First-principles data

* amorphous In-Zn-O with In:Zn = 5:1, O atom (bonded to 3 In and 1 Zn; 3.09 Å from the defect) at an O vacancy holding one H (charge +1; as H on metal; the missing O was bonded to 2 In and 1 Zn; nearest metals Zn at 1.9 Å, In at 2.2 Å, In at 2.6 Å, Zn at 2.7 Å and In at 3.3 Å): r2SCAN (remark: not checked against measurements; a learned potential made the glass; includes a lasting rearrangement of the glass; without the cell's charged background, about 0.2 eV higher per unit of positive charge; with the core hole its sign may differ) initial-state O 1s binding-energy shift (relative to its element's mean in the defect-free film) 0.32 eV, initial-state O 1s binding-energy shift (relative to the same atom without the defect) 0.01 eV
* cubic metallic silver in #225, shear plane (110), shear direction [001], remaining stresses zero: r2SCAN (remark: past the first instability in r2SCAN) volume change (at 17.5% shear strain) 2.5 %, volume change (at 21% shear strain) 3.6 %, volume change (at 23% shear strain) 4.1 %, volume change (at 24.5% shear strain) 4.6 %, volume change (at 26.2% shear strain) 5.1 %, volume change (at 28% shear strain) 5.6 %
* reaction Al(dmap)Cl* → Al(dmap)* + Cl* on Al-terminated NiAl(100), dmap: 1-dimethylamino-2-propoxide: rev-vdW-DF2 (remark: this method puts whole depositions too far uphill) reaction energy (each species adsorbed separately) -0.16 eV
* amorphous In-Ga-Zn-O (In:Ga:Zn = 1:3:2), Ga atom (bonded to 4 O; to 5 O without the defect; 2.42 Å from the defect) at an O vacancy (charge +2; the missing O was bonded to 1 In, 2 Ga and 1 Zn; nearest metals In at 2.1 Å, Zn at 2.3 Å, Ga at 2.4 Å, Ga at 2.4 Å and In at 2.8 Å): HSE06 on r2SCAN geometries (remark: such values missed their lab check; a learned potential made the glass) quadrupole coupling C_Q of ⁷¹Ga -11.8 MHz
* gallium monophosphide, V_P-H_i, charge -1, spin 1/2, about Cs symmetry, nucleus: Ga with 1 H at 1.59 Å and 3 P at 2.35 to 2.38 Å, 3.75 Å from the atom with the most spin: PBEsol on HSE06 geometries net spin on the atom (in its Voronoi cell) 0.032 electrons
* alpha-aluminium oxide, Si_Al-Y_Al, charge-state-specific ground-state geometry: HSE06 (remark: not checked against measurements) lowest principal value of the elastic dipole (positive if it expands the crystal) (charge +1, Fermi level at the valence band top) 14.0 eV, middle principal value of the elastic dipole (positive if it expands the crystal) (charge +1, Fermi level at the valence band top) 16.5 eV, highest principal value of the elastic dipole (positive if it expands the crystal) (charge +1, Fermi level at the valence band top) 16.5 eV
* interstitial H in amorphous In-Al-Zn oxide (In:Al:Zn = 3:1:2), charge +1, as a hydroxyl whose O is bonded to In at 2.14 Å, In at 2.22 Å, In at 2.56 Å, with the next O 1.47 Å from H: r2SCAN (remark: a learned potential made the glass; this method's wavenumbers just missed their lab check) harmonic O-H stretch wavenumber 2314 cm-1, O-H bond length 1.041 Å, Bader charge of H 0.63 e
* the aqueous cleavage of the Si-H bond of Si(SiH3)3-H (a cluster model of silicon) by HF, 1 further explicit water, etchant at 1 mol/L, direct path with no adduct: ωB97M-V/C-PCM//B3LYP-D4 (remark: this method missed its lab check; the change with temperature is unreliable) log10 of the Eyring rate per bond in s⁻¹ (80 °C, 1 mol/L of etchant) -13.5
* amorphous In-Ga oxide (In:Ga = 1:2), Ga atom (bonded to 4 O; 3.03 Å from the defect) at an O vacancy (charge 0; the missing O was bonded to 2 In and 1 Ga; nearest metals In at 1.6 Å, Ga at 1.8 Å, In at 2.7 Å, Ga at 3.0 Å and Ga at 3.3 Å): r2SCAN (remark: such values missed their lab check; a learned potential made the glass) quadrupole coupling C_Q of ⁷¹Ga 24.1 MHz, field-gradient asymmetry η 0.39
* HCOOH(ads) → COOH(ads) + H(ads) on acetylacetonate-covered Ru(10-15) (1.8 ligands/nm²), 1.69 nm² cell, acac: acetylacetonate: rev-vdW-DF2 (remark: this method missed its lab check on clean surfaces' barriers; any barrier to entering the layer is left out; the saddle is mainly another motion than the bond's breaking) energy of the transition state relative to the gas-phase reactant -1.34 eV
* cleavage by F⁻ with NH4⁺ of the Si–O bond of Si(NH2)(OH)2–OSiH3, a silicon oxynitride cluster, in aqueous medium, associative mechanism, 3 additional explicit waters, preformed etchant complex at 1 mol/L: B3LYP-D4/C-PCM (remark: this method missed its lab check) Gibbs energy rise at 25 °C (between the two points that set ωB97M-V's barrier) 67.4 kJ/mol
* amorphous In-Ga-Zn oxide (In:Ga:Zn = 2:1:1), O atom (neighbours Ga at 1.96 Å (which has 5 O), Zn at 1.98 Å (4 O), Zn at 2.13 Å (5 O), In at 2.14 Å (6 O); 2.62 Å from the defect) at interstitial H (charge -1; as H on metal; nearest metals Ga at 1.6 Å, In at 2.6 Å, Ga at 2.7 Å, Zn at 2.7 Å and Ga at 2.8 Å): r2SCAN (remark: not checked against measurements; a learned potential made the glass; usually not the lowest form at this charge; without the cell's charged background, about 0.2 eV higher per unit of positive charge; with the core hole its sign may differ) initial-state O 1s binding-energy shift (relative to its element's mean in the defect-free film) -0.43 eV, initial-state O 1s binding-energy shift (relative to the same atom without the defect) -0.37 eV